Computed values

compound & symmetry & case & method & remark & electron effective mass [m_e] \\
\hline
orthorhombic SiCO$_4$ & Cmmm, No. 65 & - & mBJ & - & 0.47 \\
monoclinic PbGeSi$_4$N$_8$ & Pm, No. 6 & - & r2SCAN meta-GGA & - & 0.53 \\
trigonal LaYO$_3$ (lanthanum yttrium oxide) & P3m1, No. 156 & uniaxial ε_[0001] = +2%, ε$_⊥$ = 0 & DFT (PBEsol) & - & 1.93 \\
Hf2Ti3O10 & R-3m & - & RPBE & doubtful & 1.80 \\